| Crystal | Case | Theory | Remark | F 1s XPS chemical shift referenced to the F atom bonded to Si in the free SiF4 molecule [eV] |
|---|---|---|---|---|
| bare anatase TiO2(101) | F atom (in F3Si; bonded to Si, and to Ti of the surface) of reacted SiF4 (split into F3Si (on O and Ti) and F (on Ti)), coverage 0.86 per nm² | PBEsol ΔSCF on r²SCAN+rVV10 geometries | not checked against measurements; other products may be lower | -1.92 |
| Si(100)-(2×1) slab with one NH2 at the same end of every dimer in a row and one H at the opposite end | F atom (bonded to Si; 0.1 Å above the adsorbate-free surface's top heavy atom; one of 3 alike) of intact adsorbed SiF4, areal coverage of 0.85 per square nanometer | HSE06 ΔSCF on r²SCAN+rVV10 geometries | not checked against measurements | -3.86 |